Computed values

Compound  Space group  Method  Result
CaIrCu  No. 74  r2SCAN  V_zz at the Ca nucleus -1.41 ×10²¹ V/m²; electric field gradient asymmetry η at the calcium nucleus 0.91; magnitude of the Ca quadrupole coupling constant 1.39 MHz; highest nuclear quadrupole resonance frequency of calcium 0.271 MHz; V_zz at the Cu nucleus -6.64 ×10²¹ V/m²; electric field gradient asymmetry η at the copper nucleus 0.04
Ag2MnSbS4  No. 31  r2SCAN  V_zz at the Sb nucleus -4.75 ×10²¹ V/m²; electric field gradient asymmetry η at the antimony nucleus 0.05; magnitude of the Sb quadrupole coupling constant 62.3 MHz; highest nuclear quadrupole resonance frequency of antimony 18.7 MHz
Ba3Ni2Sb4  No. 12  r²SCAN+rVV10  V_zz at the Ni nucleus 3.39 ×10²¹ V/m²; electric field gradient asymmetry η at the nickel nucleus 0.36; magnitude of the Ni quadrupole coupling constant 13.3 MHz; highest nuclear quadrupole resonance frequency of nickel 6.79 MHz
Mg2AgIn  No. 139  r2SCAN  V_zz at the In nucleus -1.99 ×10²¹ V/m²; electric field gradient asymmetry η at the indium nucleus 0.00; magnitude of the In quadrupole coupling constant 37.1 MHz; highest nuclear quadrupole resonance frequency of indium 6.18 MHz
SrYNi2Si4  Amm2  r2SCAN  V_zz at the Sr nucleus 2.93 ×10²¹ V/m²; electric field gradient asymmetry η at the strontium nucleus 0.47; magnitude of the Sr quadrupole coupling constant 21.6 MHz; highest nuclear quadrupole resonance frequency of strontium 3.53 MHz; V_zz at the Y nucleus 3.29 ×10²¹ V/m²; electric field gradient asymmetry η at the yttrium nucleus 0.58
Tl2TiW3O12  C2  r2SCAN  V_zz at the Tl nucleus -12.3 ×10²¹ V/m²; electric field gradient asymmetry η at the thallium nucleus 0.85; V_zz at the Ti nucleus -1.11 ×10²¹ V/m²; electric field gradient asymmetry η at the titanium nucleus 1; magnitude of the Ti quadrupole coupling constant 6.63 MHz; highest nuclear quadrupole resonance frequency of titanium 1.27 MHz
La2AgGaS5  No. 36  r2SCAN  V_zz at the Ag nucleus 2.29 ×10²¹ V/m²; electric field gradient asymmetry η at the silver nucleus 0.55; V_zz at the Ga nucleus -1.19 ×10²¹ V/m²; electric field gradient asymmetry η at the gallium nucleus 0.41; magnitude of the Ga quadrupole coupling constant 4.90 MHz; highest nuclear quadrupole resonance frequency of gallium 2.52 MHz
Y5Pd2Sb  No. 140  r2SCAN  V_zz at the Pd nucleus 6.64 ×10²¹ V/m²; electric field gradient asymmetry η at the palladium nucleus 0.55; magnitude of the Pd quadrupole coupling constant 106 MHz; highest nuclear quadrupole resonance frequency of palladium 30.2 MHz; V_zz at the Sb nucleus 2.46 ×10²¹ V/m²; electric field gradient asymmetry η at the antimony nucleus 0.00
La2AgZn6  No. 225  r2SCAN  V_zz at the La nucleus 0.00 ×10²¹ V/m²; V_zz at the Ag nucleus 0.00 ×10²¹ V/m²; V_zz at the Zn nucleus -0.79 ×10²¹ V/m²; electric field gradient asymmetry η at the zinc nucleus 0.00; magnitude of the Zn quadrupole coupling constant 2.35 MHz; highest nuclear quadrupole resonance frequency of zinc 0.704 MHz
gamma-Y2Si2O7  -  r2SCAN  V_zz at the Y nucleus 9.65 ×10²¹ V/m²; electric field gradient asymmetry η at the yttrium nucleus 0.44; V_zz at the Si nucleus 1.93 ×10²¹ V/m²; electric field gradient asymmetry η at the silicon nucleus 0.55
Fe2In2O7  No. 227  r²SCAN+U  V_zz at the Fe nucleus 3.40 ×10²¹ V/m²; electric field gradient asymmetry η at the iron nucleus 0.00; V_zz at the In nucleus -10.8 ×10²¹ V/m²; electric field gradient asymmetry η at the indium nucleus 0.00; magnitude of the In quadrupole coupling constant 202 MHz; highest nuclear quadrupole resonance frequency of indium 33.7 MHz
Hf2RuPdSb2  No. 122  r2SCAN  V_zz at the Hf nucleus -8.92 ×10²¹ V/m²; electric field gradient asymmetry η at the hafnium nucleus 0.90; magnitude of the Hf quadrupole coupling constant 727 MHz; highest nuclear quadrupole resonance frequency of hafnium 142 MHz; V_zz at the Ru nucleus 0.43 ×10²¹ V/m²; electric field gradient asymmetry η at the ruthenium nucleus 0.00
Li3TcO4  No. 59  r2SCAN  V_zz at the Tc nucleus -12.3 ×10²¹ V/m²; electric field gradient asymmetry η at the technetium nucleus 0.12; magnitude of the Tc quadrupole coupling constant 38.5 MHz; highest nuclear quadrupole resonance frequency of technetium 6.41 MHz
Mg6ZrS8  Fm-3m  r2SCAN  V_zz at the Mg nucleus 0.059 ×10²¹ V/m²; electric field gradient asymmetry η at the magnesium nucleus 0.03; magnitude of the Mg quadrupole coupling constant 0.283 MHz; highest nuclear quadrupole resonance frequency of magnesium 0.085 MHz; V_zz at the Zr nucleus 0.00 ×10²¹ V/m²
Cs2UCl7  No. 15  r²SCAN+U  V_zz at the Cs nucleus -4.95 ×10²¹ V/m²; electric field gradient asymmetry η at the cesium nucleus 0.80; magnitude of the Cs quadrupole coupling constant 0.411 MHz; highest nuclear quadrupole resonance frequency of cesium 0.082 MHz
Hf2C  No. 227  r2SCAN  V_zz at the Hf nucleus -4.70 ×10²¹ V/m²; electric field gradient asymmetry η at the hafnium nucleus 0.00; magnitude of the Hf quadrupole coupling constant 383 MHz; highest nuclear quadrupole resonance frequency of hafnium 82.1 MHz; V_zz at the C nucleus -0.58 ×10²¹ V/m²; electric field gradient asymmetry η at the carbon nucleus 0.00